crystal  case  theory  remark  result
Ge–H oxidation in Ge(GeH3)(SiH3)2–H (SiGe cluster model) by H2O2(aq)  3 further explicit waters, etchant at 1 mol/L, one-step oxidation  PBE0-D3(BJ)/SMD//B3LYP-D4  this method missed its lab check; B3LYP-D4 and ωB97M-V disagree, so the saddle may be misplaced; ωB97M-V's barriers for Ge and SiGe are far above those from measured etch rates  overall free-energy barrier ΔG‡ (25 °C, largest climb from the reactants or any earlier minimum) 123.3 kJ mol⁻¹; base-10 logarithm of the per-bond Eyring rate in s⁻¹ at 25 °C and an etchant concentration of 1 mol L⁻¹ -8.8
Ge–H bond of GeH2(SiH3)–H, a SiGe cluster model, cleaved by OH⁻ with N(CH3)4⁺ in water  3 further explicit waters, etchant at 1 mol/L, its parts already together, an alternative to the lowest path found, associative path  ωB97M-V/SMD//B3LYP-D4  this method missed its lab check; ωB97M-V's barriers for Ge and SiGe are far above those from measured etch rates  overall free-energy barrier ΔG‡ (25 °C, largest climb from the reactants or any earlier minimum) 120.8 kJ mol⁻¹